DFT results

AbC BcA-stacked parallel PtSe2 bilayer, stacking notation starts at the bottom, capitals mark anions by rev-vdW-DF2 with spin-orbit coupling (remark: not checked against measurements) => VBM relative to the vacuum level above (at 0.24 of the way from Γ to K) -5.380 eV, layer-projected weight of the valence band maximum (VBM) on layer 1 from the bottom 50 %, layer-projected weight of the valence band maximum (VBM) on layer 2 from the bottom 50 %, conduction band minimum (CBM) relative to the top-side vacuum level, at 0.50 of the way from Γ to M -4.743 eV, layer 1 contribution to the CBM (layers counted from the bottom) 50 %, layer 2 contribution to the CBM (layers counted from the bottom) 50 %
0°-aligned WS2/WS2 bilayer (bottom layer AbA, top layer BcB), stacking notation starts at the bottom, capitals mark anions by LDA (remark: not checked against measurements) => valence band edge referenced to the upper vacuum level -5.530 eV, conduction band edge with respect to the vacuum level above the slab -4.192 eV
a bilayer of MoSSe (Se-Mo-S from the bottom) on WSe2 in AbA CaC stacking, sites lettered from the bottom, anions in capitals, strained to a common lattice by rev-vdW-DF2 (remark: not checked against measurements) => valence band edge referenced to the upper vacuum level -6.008 eV, conduction band edge with respect to the vacuum level above the slab -4.753 eV
vertical heterostructure of one WS2 monolayer on one polar α-In2Se3-type Al2Se3 monolayer, 2×2 WS2 on the octahedral side of a √3×√3 polar layer strained to match, 30° twist, P away from WS2 by HSE06 on r2SCAN+rVV10 geometries (remark: not checked against measurements) => valence band maximum relative to the vacuum above (at K in the supercell's folded zone) -6.126 eV, layer-projected weight of the valence band maximum (VBM) on layer 1 from the bottom 0.00 %, layer-projected weight of the valence band maximum (VBM) on layer 2 from the bottom 100 %, conduction band minimum relative to the vacuum above (at M in the supercell's folded zone) -4.715 eV, layer 1 contribution to the CBM (layers counted from the bottom) 99 %, layer 2 contribution to the CBM (layers counted from the bottom) 1 %
a 4-layer stack of MoSe2 in AbA BcB CbC BaB stacking, sites lettered from the bottom, anions in capitals by HSE06 on r2SCAN+rVV10 geometries (remark: not checked against measurements) => valence band maximum at the Γ point with respect to the top-surface vacuum level -5.494 eV, layer-projected weight of the valence band maximum (VBM) on layer 1 from the bottom 7 %, layer-projected weight of the valence band maximum (VBM) on layer 2 from the bottom 35 %, layer-projected weight of the valence band maximum (VBM) on layer 3 from the bottom 44 %, layer-projected weight of the valence band maximum (VBM) on layer 4 from the bottom 14 %, conduction band edge at a fraction 0.56 of the path from Γ to K with respect to the vacuum level above the slab -3.953 eV
5-layer stack of MoS2 in AbA BcB CaC AbA BaB stacking, stacking notation starts at the bottom, capitals mark anions by HSE06 on r2SCAN+rVV10 geometries (remark: not checked against measurements) => valence band maximum at the Γ point with respect to the top-surface vacuum level -5.798 eV, layer-projected weight of the valence band maximum (VBM) on layer 1 from the bottom 2 %, layer-projected weight of the valence band maximum (VBM) on layer 2 from the bottom 13 %, layer-projected weight of the valence band maximum (VBM) on layer 3 from the bottom 36 %, layer-projected weight of the valence band maximum (VBM) on layer 4 from the bottom 39 %, layer-projected weight of the valence band maximum (VBM) on layer 5 from the bottom 10 %
monolayer HfSe2 on monolayer ZrSe2 in antiparallel AbC BaC stacking, stacking sequence read from the bottom up, capital letters denote anions, lattice-matched by strain by rev-vdW-DF2 (remark: not checked against measurements) => valence band edge referenced to the upper vacuum level -5.695 eV, conduction band edge with respect to the vacuum level above the slab -5.407 eV
5-layer stack of WSe2 in AbA BcB CaC BcB CaC stacking, stacking notation starts at the bottom, capitals mark anions by r2SCAN+rVV10 (remark: not checked against measurements) => valence band maximum at the Γ point with respect to the top-surface vacuum level -5.091 eV, layer-projected weight of the valence band maximum (VBM) on layer 1 from the bottom 3 %, layer-projected weight of the valence band maximum (VBM) on layer 2 from the bottom 22 %, layer-projected weight of the valence band maximum (VBM) on layer 3 from the bottom 42 %, layer-projected weight of the valence band maximum (VBM) on layer 4 from the bottom 27 %, layer-projected weight of the valence band maximum (VBM) on layer 5 from the bottom 6 %
an antiparallel bilayer of SnS2 on GaS in AbbA BaC stacking, sites lettered from the bottom, anions in capitals, strained to a common lattice by LDA (remark: not checked against measurements) => valence band edge referenced to the upper vacuum level -6.284 eV, conduction band edge with respect to the vacuum level above the slab -5.378 eV
H-MoSTe/WSe2 heterobilayer with AbA CaC stacking (top layer S-Mo-Te from the bottom up), stacking sequence read from the bottom up, capital letters denote anions, lattice-matched by strain by LDA (remark: not checked against measurements) => valence band edge referenced to the upper vacuum level -3.784 eV, conduction band edge with respect to the vacuum level above the slab -3.543 eV
5-layer stack of BN in Ab Bc Cb Ba Ab stacking, stacking notation starts at the bottom, capitals mark anions by rev-vdW-DF2 with spin-orbit coupling (remark: not checked against measurements) => valence-band maximum (VBM) at K vs. vacuum above the slab -5.757 eV, layer-projected weight of the valence band maximum (VBM) on layer 1 from the bottom 100 %, layer-projected weight of the valence band maximum (VBM) on layer 2 from the bottom 0.00 %, layer-projected weight of the valence band maximum (VBM) on layer 3 from the bottom 0.00 %, layer-projected weight of the valence band maximum (VBM) on layer 4 from the bottom 0.00 %, layer-projected weight of the valence band maximum (VBM) on layer 5 from the bottom 0.00 %
bilayer of α-In2Se3-type Ga2Se3 (fourfold side down) in AbBcA BcCaB stacking, stacking notation starts at the bottom, capitals mark anions by optB86b-vdW (remark: not checked against measurements; rough, as the gap is nearly or fully closed) => valence band edge referenced to the upper vacuum level -6.139 eV, conduction band edge with respect to the vacuum level above the slab -6.081 eV
bilayer of MoSSe (S-Mo-Se from the bottom) in AbA BaB stacking, stacking notation starts at the bottom, capitals mark anions by optB86b-vdW (remark: not checked against measurements) => valence band edge referenced to the upper vacuum level -4.693 eV, conduction band edge with respect to the vacuum level above the slab -3.787 eV
stack of α-In2Se3-type In2S3 (fourfold side up), α-In2Se3-type In2S3 (fourfold side down) and α-In2Se3-type In2S3 (fourfold side up) (bottom to top) in AcBbA BcCaB CbAaC stacking, stacking notation starts at the bottom, capitals mark anions by LDA (remark: not checked against measurements) => valence band edge referenced to the upper vacuum level -5.474 eV, conduction band edge with respect to the vacuum level above the slab -4.732 eV
trilayer MoS2–WS2–MoS2 stacked AbA–BcB–CbC from the bottom up, stacking sequence read from the bottom up, capital letters denote anions, lattice-matched by strain by LDA (remark: not checked against measurements) => valence band edge referenced to the upper vacuum level -5.448 eV, conduction band edge with respect to the vacuum level above the slab -4.481 eV
vertical heterostructure of one BN monolayer on one polar α-In2Se3-type Al2Se3 monolayer, √7×√7 on √3×√3 cells, rotated by 11°, the polar layer strained to fit, the polar layer's dipole towards BN, which lies on its fourfold side by rev-vdW-DF2 (remark: not checked against measurements) => valence band edge referenced to the upper vacuum level -4.938 eV, conduction band edge with respect to the vacuum level above the slab -3.325 eV